crystal  symmetry  case  method  remark  result
(110)-oriented Pb2CdSeTe2 surface  C2/m, no. 12  8.3 Å thick film  LDA  -  ionization potential 4.9 eV
Sr2GaTe4  P21/m  -  HSE06  doubtful: it includes the strain energy of another functional's geometry  energy of formation -1.2 eV per atom